First-principles data

When initially bare rutile SnO2(110), after replacing 2.3 O per nm² by 2 Cl each (1.29 nm² cell) is calculated with r2SCAN+rVV10 (remark: sensitive to the slab's thickness), the valence band edge of the top half of the slab, referenced to the vacuum level is -8.10 eV and the conduction band edge of the slab's upper half on the absolute (vacuum) scale is -6.03 eV.